When cubic Ti(0 0 1) (Fm-3m) (8.2 Å thick film) is calculated with WC, the DOS near E_F (about ±0.2 eV) is 1.678 states/eV per atom.
We ran PBE on the Se(O) defect in rhombohedral Hf3O (R-3c) (sublattice concentration 1/8) and found that its a is 5.646 Å, its lattice constant c is 15.68 Å, its doped-site bond distance d_avg, averaged over the 6 nearest neighbours is 2.513 Å and its volume change per atom is 3.621 %.